DFT results

With r2SCAN meta-GGA, we obtain for NaMoF4 in C2/c a formation energy from the elements of -2.74 eV per atom.

With r2SCAN meta-GGA, we obtain for CsS₃I in R3m a formation energy from the elements of -0.08 eV per atom.

Calculations on K₂PdCl₄ (potassium palladium chloride) in P4/mmm with r²SCAN+rVV10 yield a formation energy from the elements of -1.66 eV per atom. Experimentally, it has a formation enthalpy of -1095 kJ/mol (298 K).

Calculations on SrNi₂Si₂ (strontium nickel silicide) in I4/mmm with r2SCAN meta-GGA yield a formation energy from the elements of -0.56 eV per atom.

Calculations on Ba₂Sr(PO₄)₂ in R-3m with r²SCAN+rVV10 yield a formation energy from the elements of -3.21 eV per atom.

Calculations on Zr₃Ir₂Si (zirconium iridium silicide) in Fd-3m with r2SCAN meta-GGA yield a formation energy from the elements of -0.90 eV per atom.

Calculations on LaPt₅Sb (lanthanum platinum antimonide) in R-3m with r2SCAN meta-GGA yield a formation energy from the elements of -0.76 eV per atom.

Calculations on Fe₃TaO₆ (iron tantalum oxide) in P1 with r²SCAN+U yield a formation energy from the elements of -2.13 eV per atom.

With r2SCAN meta-GGA, we obtain for PdF2 in P-1 a formation energy from the elements of -1.34 eV per atom. In the lab, PdF2 (phase not stated) shows a formation enthalpy of -468.6 kJ/mol (298.15 K).

With r2SCAN meta-GGA, we obtain for Li₂CoMnS₄ (lithium cobalt manganese sulfide) in I-4 a formation energy from the elements of -0.91 eV per atom.

Calculations on Lu₃AlO₆ (lutetium aluminum oxide) in Cmc2₁ with HSE06 hybrid DFT yield a formation energy from the elements of -3.53 eV per atom.

With r2SCAN meta-GGA, we obtain for CuSnVS4 in Imma a formation energy from the elements of -0.77 eV per atom.

With r²SCAN+rVV10, we obtain for beta-NaBH₄ in P4₂/nmc a formation energy from the elements of -0.39 eV per atom. When NaBH4 (Fm-3m) is measured, the formation enthalpy is -188.6 kJ/mol (298 K).

Calculations on CrNi₃B₄ (chromium nickel boride) in Pm with r2SCAN meta-GGA yield a formation energy from the elements of -0.28 eV per atom.

With r2SCAN meta-GGA, we obtain for the Ta-Ni-Ru compound Ta₂Ni₂Ru in I4/mmm a formation energy from the elements of -0.34 eV per atom.

With r2SCAN meta-GGA, we obtain for ScPO4 in P6422 a formation energy from the elements of -3.06 eV per atom.

Calculations on NiCoFeO₄ (nickel cobalt iron oxide) in Cm with r²SCAN+U yield a formation energy from the elements of -1.38 eV per atom.

With r²SCAN+rVV10, we obtain for I₂O₃ in C2 a formation energy from the elements of -0.02 eV per atom.

With GGA-PBE, we obtain for Eu₂GdGaS₅ (europium gadolinium gallium sulfide) in P-1 a formation energy from the elements of -1.73 eV per atom.

Calculations on Tl₂VCl₅ (thallium vanadium chloride) in P4/mmm with r²SCAN+U yield a formation energy from the elements of -1.35 eV per atom.

Calculations on Fe₅Pd₃B (iron palladium boride) in P-62m with GGA-PBE yield a formation energy from the elements of 0.06 eV per atom.

With r2SCAN meta-GGA, we obtain for TlCuHfSe₃ (thallium copper hafnium selenide) in Cmcm a formation energy from the elements of -1.00 eV per atom.

With r²SCAN+rVV10, we obtain for ZnGaSbTe in Pmn2₁ a formation energy from the elements of -0.35 eV per atom.

Calculations on CuV₂O₆ (copper vanadium oxide) in P-1 with GGA-PBE yield a formation energy from the elements of -1.93 eV per atom.